LAK + Boltzmann transport with a constant mean free path run on AlNb2C MAX phase, r2SCAN structure (remark: the same calculation in r2SCAN missed its lab check; so anisotropic that a polycrystal's value can lie far from the mean) finished: ordinary weak-field Hall coefficient at 295 K (negative if electron-like) (field along a) = -3.69 ×10⁻¹⁰ m³/C, ordinary weak-field Hall coefficient at 295 K (negative if electron-like) (field along c) = -1.34 ×10⁻¹⁰ m³/C, ordinary weak-field Hall coefficient at 295 K (negative if electron-like) (averaged over directions) = -2.90 ×10⁻¹⁰ m³/C
r²SCAN on r²SCAN+rVV10 geometries run on vacuum-separated HfO2 (-111) slab containing 5 cation layers and constructed from the monoclinic structure (space group P21/c), with 5 H2O taken up on each face per 44 Å² cell (remark: not checked against measurements; some molecules are loosely bound and turn easily; sensitive to the arrangement of H) finished: magnitude of the difference between its faces' vacuum levels = 0.00 eV
r²SCAN+rVV10 run on uncovered W(110) surface, reaction Cl* + SiMe3* → SiMe3Cl (ligand's removal by a reducing agent's fragment; following SiMe3Cl → SiMe3* + Cl*; the grafted Si is bonded to three W of the surface), 1.13 nm² cell finished: zero-point correction to the activation barrier = 0.01 eV, zero-point correction to the reaction energy (to the separated products) = 0.03 eV
HSE06 (partly with r²SCAN force constants) + T-matrix and Boltzmann transport run on diamond cubic Si, Au_i, charge +1, no free-carrier scattering, 1e20 defects/cm³ (remark: the same calculation in r2SCAN missed its lab check on dopants that give free carriers; from a small supercell, whose images affect the defect strongly; rough, as an atom is too loosely held to be harmonic) finished: mean phonon-defect scattering rate from the force-constant change alone (1 THz) = 0.054 ns⁻¹, mean phonon-defect scattering rate from the force-constant change alone (1.5 THz) = 0.30 ns⁻¹, mean phonon-defect scattering rate from the force-constant change alone (2 THz) = 1.1 ns⁻¹, mean phonon-defect scattering rate from the force-constant change alone (3 THz) = 21 ns⁻¹, mean phonon-defect scattering rate from the force-constant change alone (4 THz) = 140 ns⁻¹, mean phonon-defect scattering rate from the force-constant change alone (6 THz) = 180 ns⁻¹